DFT results

compound; symmetry; case; method; remark; result
LuFe4Ge2; -; (100)-oriented film, ca. 10 Å thick, outermost germanium exchanged for lead; GGA-PBEsol; -; magnetic moment 0.74 μB per atom
InMnI3; C2/m; (001) surface, 10.6 Å film; GGA-PBEsol; not the ground state; "mean NN distance 2.766 angstrom; height difference between the highest and lowest nuclei in the film 8.467 angstrom; shortest interatomic distance 2.602 angstrom"
Au4Al3; I4/mmm; -; SCAN+rVV10; doubtful: it includes the strain energy of another functional's geometry; formation energy from the elements -0.56 eV atom⁻¹
Pd3CuIn2; P4/mmm, tetragonal; (110) surface plane, thickness t = 9.2 Å; HSE12s; -; calculated energy gap 0.00 eV
H2CuSeO5; P-1, triclinic; -; GGA-PBEsol; -; largest on-site spin moment 0.649 μB
HfNb2Mo; P4/mmm, tetragonal; (110) surface plane, thickness t = 6.8 Å; r2SCAN+SOC; -; work function φ 4.54 eV
W2S5O; C2/m, monoclinic; -; r²SCAN; -; bulk modulus K 28 GPa
MgCu2O3; Pmmn; Bi substituting for Cu, 6.25% Bi; r2SCAN+D3(BJ)+SOC; -; mean density of states in a window of roughly ±0.4 eV centred on E_F 0.393 states/eV per atom
YPd5Ga; P4/mmm, tetragonal; Sn-for-Ga substitution (SnGa), substituted fraction x = 1/4; MS-B86bl; doubtful: it includes the strain energy of another functional's geometry; substitution energy E_sub -0.04 eV
Pt2In3; P-3m1, trigonal; Au-for-In substitution (AuIn) (11-fold site), substituted fraction x = 1/18; r²SCAN; doubtful; substitution energy E_sub 0.74 eV
In6P5As; Pm, monoclinic; neutral P vacancy defect (VP) (site 5 of 5), relative to the pure elements, supercell of 24 atoms; SCAN+rVV10; doubtful: it includes the strain energy of another functional's geometry; E_f 2.69 eV
Sc2CoGa; -; (110)-oriented film, ca. 9 Å thick, outermost gallium exchanged for aluminum; r²SCAN; -; work function φ 3.66 eV